{"compound": "GaAs(110) + 8.9 Cl/nm² (adsorbed on the bare surface)", "system": "periodic surface cell, 1.35 nm² in area", "method": "r2SCAN+rVV10", "remark": "a rebuilt layer, which a real surface needn't reach", "mean q_Bader(Ga) after modification, lifted surface Ga bonded to 2 added Cl atoms [e]": 1.09}